Simulation summary

| Compound | Space group | Theory | Calculated smallest direct gap [eV] | experiment |
|---|---|---|---|---|
| AlAs | Pa-3 | PBEsol | 0.349 | AlAs (F-43m): smallest direct gap 3.01 eV (300 K) |
| Bi₂Au₂K₃Cs | Pm | r2SCAN50 | 3.124 | - |